Computed values

Formula; System; Theory; Remark; Result
fluorinated anatase TiO2(001) with 4.7 terminal F/nm², after 2:1 F-for-O substitution at 2.3 O/nm²; 1.28 nm² slab cell; r2SCAN+rVV10; "a rebuilt layer, which a real surface needn't reach; from a provisional projection"; "avg. ICOHP (Ti–O back bonds, intact), before modification, surface Ti binding 1 added F -4.28 eV; ⟨ICOHP⟩ of intact Ti–O backbonds, after modification, surface Ti with 1 added F -4.28 eV"
initially bare tetragonal SrTiO3(001), TiO2-ended, after adsorbing 5.0 HBr per nm²; 1.21 nm² cell; r2SCAN+rVV10; "a rebuilt layer, which a real surface needn't reach; from a provisional projection"; "avg. ICOHP (Ti–O back bonds, intact), before modification, surface Ti binding 1 added Br -4.91 eV; ⟨ICOHP⟩ of intact Ti–O backbonds, after modification, surface Ti with 1 added Br -4.58 eV"
α-quartz SiO2(10-10) with 7.6 vicinal silanols per nm², after replacing 5.3 OH per nm² by Cl; 1.31 nm² cell; r2SCAN+rVV10; from a provisional projection; "avg. ICOHP (Si–O back bonds, intact), before modification, surface Si binding 1 added Cl -9.01 eV; ⟨ICOHP⟩ of intact Si–O backbonds, after modification, surface Si with 1 added Cl -8.87 eV"
hexagonal La2O3(0001) with 0.8 HBr nm⁻² adsorbed on the initially clean surface; 1.20 nm² slab cell; r2SCAN+rVV10; from a provisional projection; "avg. ICOHP (La–O back bonds, intact), before modification, surface La binding 1 added Br -3.24 eV; ⟨ICOHP⟩ of intact La–O backbonds, after modification, surface La with 1 added Br -2.93 eV"
initially clean monoclinic WO3(001) with 3.7 O atoms per nm² replaced by S; 1.08 nm² slab cell; r2SCAN+rVV10; from a provisional projection; "avg. ICOHP (W–O back bonds, intact), before modification, surface W binding 1 added S -5.45 eV; ⟨ICOHP⟩ of intact W–O backbonds, after modification, surface W with 1 added S -5.48 eV"